PBEsol on r2SCAN geometries predicts that Ru at the Ti position in dititanium nitride (P42/mnm) (remark: not checked against measurements) has a solution energy of Ru relative to bulk Ru and bulk Ti of 1.94 eV.
r2SCAN+rVV10 gives CH4 adsorbed on fluorinated anatase TiO2(101), with 5.2 terminal F and 5.2 bridging F per nm² (coverage 0.86 per nm², intact) a Q_Bader(adsorbate), net of 0.01 e and a vacuum level shift ΔE_vac due to adsorption of -0.05 eV.
HISS + one-dimensional multiphonon theory with HSE06 coupling gives Pt at the Ga position in CuAu-I ordered InGaAs2 (P-4m2) (total magnetic moment 1 μB for q = 0 and 0 μB for q = -1) (remark: other routes probably dominate; such values missed their lab check badly, and real capture can be far faster) an electron-capture cross section of the 0 charge state at room temperature, direct multiphonon process of 7e-22 cm².
r2SCAN-D4/SMD//B3LYP-D4 predicts that H3O⁺-assisted Si–O scission of SiF3-OSi(NH2)3 (SiON cluster model) by HF in water (1 M pre-complexed etchant, +3 explicit H2O, associative route) (remark: this method missed its lab check) has a Gibbs energy ΔG of the fourth TS (silicon–oxygen bond cleavage and hydrogen transfer) relative to the separate reactants at 25 °C of -37.7 kJ mol⁻¹ and a relative free energy of the product complex (PC) at 25 °C, with the sum of the isolated reactants set to zero of -55.4 kJ mol⁻¹.